First-principles data

According to DFT-PBEsol, CoCu$_{2}$Al$_{3}$ intermetallic (space group P3m1) has a bulk modulus B$_{0}$ of 129 GPa.
At the PET-OMAD-S (machine-learned potential) level, CdMg2S2Se (space group Cm) shows a bulk modulus B$_{0}$ of 53 GPa.
At the DFT-r2SCAN level, NiPd$_{3}$Au$_{2}$Zn$_{2}$ intermetallic (space group Fmmm) shows a bulk modulus B$_{0}$ of 164 GPa.
At the DFT-HSE06 level, RbTlIn2I3Cl (space group Pm) shows a bulk modulus B$_{0}$ of 9 GPa.
According to PET-MAD-S 1.6 (machine-learned potential), Ir$_{3}$RhSn$_{2}$ intermetallic (space group Pmn2$_{1}$) has a bulk modulus B$_{0}$ of 208 GPa.
According to DFT-PBEsol, Sc2Rh4ZnAgB (space group I4mm) has a bulk modulus B$_{0}$ of 175 GPa.
At the DFT-PBEsol level, CuGa2PSeS (space group C2221) shows a bulk modulus B$_{0}$ of 81 GPa.
At the DFT-PBEsol level, Zr$_{8}$CN$_{2}$ (space group C2/m) shows a bulk modulus B$_{0}$ of 141 GPa.
According to DFT-PBEsol, indium gallium aluminum phosphide (InGa$_{2}$Al$_{2}$P$_{5}$) (space group Cm) has a bulk modulus B$_{0}$ of 82 GPa.
At the DFT-PBEsol level, Cs$_{2}$Rb$_{2}$HgBi$_{2}$ intermetallic (space group R$\bar{3}$m) shows a bulk modulus B$_{0}$ of 10 GPa.
At the DFT-PBEsol level, Pt$_{2}$AgCu$_{4}$ intermetallic (space group R3m) shows a bulk modulus B$_{0}$ of 192 GPa.
At the PET-OMAD-S (machine-learned potential) level, Au$_{7}$Ag$_{5}$ intermetallic (space group C2/m) shows a bulk modulus B$_{0}$ of 136 GPa.
At the SevenNet-0 (machine-learned potential) level, Y$_{4}$Sc$_{3}$GaC$_{4}$O$_{4}$ (space group Pm) shows a bulk modulus B$_{0}$ of 127 GPa.
According to DFT-PBEsol, Mg$_{4}$Co$_{3}$IrSn$_{4}$ intermetallic (space group I$\bar{4}$2m) has a bulk modulus B$_{0}$ of 81 GPa.
At the DFT-PBEsol level, zirconium germanide (Zr$_{2}$Ge) (space group I4/mmm) shows a bulk modulus B$_{0}$ of 129 GPa.
According to DFT-PBEsol, V$_{4}$Cr$_{3}$Ru intermetallic (space group Pmmm) has a bulk modulus B$_{0}$ of 252 GPa.